r2SCAN ΔSCF on r2SCAN+rVV10 geometries gives a surface W atom (bonded to 10 W, and to 2 C of the adsorbate; 0.1 Å above the adsorbate-free surface's top heavy atom) beside intact adsorbed hexafluoroacetylacetone (enol) on clean (110) surface of tungsten (θ = 0.88 nm⁻²) (remark: its lab check passed, but had no case like this) a core-level W 4f7/2 binding energy (from the Fermi level, calibrated to one measured line) of 31.30 eV, a core-level W 4f7/2 binding-energy shift (relative to the substrate's own line) of -0.09 eV, an initial-state part of the W 4f7/2 shift (relative to the substrate's own line) of 0.06 eV and a final-state (screening) part of the W 4f7/2 shift (relative to the substrate's own line) of -0.15 eV.